* Ta$_5$Mo$_2$ [I4/mmm]: GGA-PBEsol elastic constant C33 319.5 GPa, elastic constant C44 58.37 GPa, Poisson's ratio (Hill average) 0.365, longitudinal speed of sound in a polycrystal 4.527 km/s, transverse speed of sound in a polycrystal 2.088 km/s, elastic Debye temperature 273.0 K